{"formula": "YSc₂InN₄", "sg": "P2/m", "case": "+3.6% biaxial strain in the (001) plane", "xc": "r2SCAN", "hole conductivity effective mass (directional harmonic mean) [m_0]": 0.415, "total energy per atom referenced to zero strain [meV/atom]": 40.30, "⟨σ_∥⟩ (tension positive) [GPa]": 13.74}
{"formula": "wurtzite gallium(III) nitride", "case": "-1% uniaxial strain along [11-20]", "xc": "PBE", "hole conductivity effective mass (directional harmonic mean) [m_0]": 0.410, "total energy per atom referenced to zero strain [meV/atom]": 1.056, "tension-positive uniaxial stress [GPa]": -2.817, "observed": "unstrained GaN (wurtzite, P63mc): hole mass 0.8 m_e"}